Computed values

[vdW-DF2] rock-salt CsF (Fm-3m), +2.25% biaxial strain in the (001) plane, other dimensions held: strain energy Es = 6.236 meV atom⁻¹, mean in-plane normal stress in the tension-positive convention = 1.408 GPa
[PET-OMAD-S+D3(BJ) (machine-learned potential)] IrKS2 (R3m), uniaxial ε_[0001] = +3%, ε⊥ = 0: strain energy Es = 5.240 meV atom⁻¹, uniaxial stress (+ tensile, − compressive) = 2.896 GPa
[DFT (r2SCAN)] Al5As2InN4 (R3), under biaxial strain of +1.6% in the (0001) plane: strain energy Es = 6.553 meV atom⁻¹, mean in-plane normal stress in the tension-positive convention = 4.074 GPa
[SevenNet-0 (machine-learned potential)] MnP-type GePt (Pnma), under biaxial strain of +1.5% in the (100) plane: strain energy Es = 1.920 meV atom⁻¹, mean in-plane normal stress in the tension-positive convention = 1.214 GPa